Calculated properties

alpha-quartz silicon(IV) oxide (P3221), vanadium dopant on a Si site, charge -1, spin 1, about C2 symmetry, nucleus: O with 1 Si at 1.58 Å and 1 V at 1.86 Å, 1.86 Å from the atom with the most spin, mean of 4 alike by HSE06 hybrid DFT → a_iso(¹⁷O) 3.91 MHz, ¹⁷O anisotropic HFCC A_aniso (A∥ = A_iso + 2A_aniso) 1.31 MHz, C_Q(¹⁷O) -3.18 MHz, EFG asymmetry parameter η 0.44, spin-up minus spin-down electron count in the atom's Voronoi cell 0.040 electrons, atomic s spin population ρ_s (PAW sphere) -0.001 electrons
monoclinic hafnium(IV) oxide, complex of a N dopant on an O site and a N dopant on an O site (N_{O}–N_{O}), charge -1, spin 1/2, on the O site with 4 Hf at a mean 2.20 Å and the O site with 4 Hf at a mean 2.20 Å, about Ci symmetry, nucleus: O with 3 Hf at 2.04 to 2.15 Å, 2.97 Å from the atom with the most spin, mean of 2 alike by PBEsol on HSE06 geometries (remark: this charge is never the stable one) → a_iso(¹⁷O) -1.73 MHz, ¹⁷O anisotropic HFCC A_aniso (A∥ = A_iso + 2A_aniso) -2.52 MHz, C_Q(¹⁷O) -0.57 MHz, spin-up minus spin-down electron count in the atom's Voronoi cell 0.017 electrons